Calculated properties

Within scalar-relativistic r2SCAN, an isolated pair of neutral Be and O atoms (lowest electronic state found, spin-unrestricted) is found to have a number of unpaired electrons (n_α − n_β) at r = 0.05 Å of 0.00, a number of unpaired electrons (n_α − n_β) at r = 0.2 Å of 0.00, a number of unpaired electrons (n_α − n_β) at r = 0.25 Å of 0.00, a number of unpaired electrons (n_α − n_β) at r = 0.3 Å of 0.00, a number of unpaired electrons (n_α − n_β) at r = 0.35 Å of 0.00 and a number of unpaired electrons (n_α − n_β) at r = 0.4 Å of 0.00.

a free pair of neutral aluminum and krypton atoms (lowest electronic state found, spin-unrestricted) was studied in scalar-relativistic LDA (remark: unlike r2SCAN's), where its number of unpaired electrons (n_α − n_β) at r = 0.5 Å equals 1.

Within scalar-relativistic PBE0, a free pair of neutral technetium and thallium atoms (lowest electronic state found, spin-unrestricted) (remark: unlike r2SCAN's) is found to have a number of unpaired electrons (n_α − n_β) at r = 0.5 Å of 0.00, a number of unpaired electrons (n_α − n_β) at r = 1.1 Å of 0.00 and a number of unpaired electrons (n_α − n_β) at r = 1.5 Å of 0.00.

Within scalar-relativistic LDA, a free pair of neutral iron and arsenic atoms (lowest electronic state found, spin-unrestricted) (remark: unlike r2SCAN's) is found to have a number of unpaired electrons (n_α − n_β) at r = 1 Å of 1, a number of unpaired electrons (n_α − n_β) at r = 1.8 Å of 1 and a number of unpaired electrons (n_α − n_β) at r = 2 Å of 3.

an isolated pair of neutral Zn atoms (lowest electronic state found, spin-unrestricted) was studied in scalar-relativistic r2SCAN (remark: spin-contaminated, so the true ground state's may differ), where its number of unpaired electrons (n_α − n_β) at r = 1 Å equals 2.

a free pair of neutral yttrium and tin atoms (lowest electronic state found, spin-unrestricted) was studied in scalar-relativistic Hartree-Fock (remark: unlike r2SCAN's), where its number of unpaired electrons (n_α − n_β) at r = 0.8 Å equals 3, its number of unpaired electrons (n_α − n_β) at r = 2.4 Å equals 3 and its number of unpaired electrons (n_α − n_β) at r = 2.6 Å equals 3.

Within scalar-relativistic CCSD(T), a free pair of neutral yttrium and palladium atoms (lowest electronic state found, spin-unrestricted) (remark: unlike r2SCAN's) is found to have a number of unpaired electrons (n_α − n_β) at r = 0.45 Å of 1.

Within scalar-relativistic Hartree-Fock, an isolated pair of neutral Sr and Ba atoms (lowest electronic state found, spin-unrestricted) (remark: unlike r2SCAN's) is found to have a number of unpaired electrons (n_α − n_β) at r = 3.5 Å of 0.00.

Within scalar-relativistic CCSD(T), a free pair of neutral beryllium and mercury atoms (lowest electronic state found, spin-unrestricted) (remark: unlike r2SCAN's) is found to have a number of unpaired electrons (n_α − n_β) at r = 0.9 Å of 0.00, a number of unpaired electrons (n_α − n_β) at r = 1 Å of 0.00, a number of unpaired electrons (n_α − n_β) at r = 1.1 Å of 0.00, a number of unpaired electrons (n_α − n_β) at r = 1.2 Å of 0.00, a number of unpaired electrons (n_α − n_β) at r = 1.3 Å of 0.00 and a number of unpaired electrons (n_α − n_β) at r = 1.4 Å of 0.00.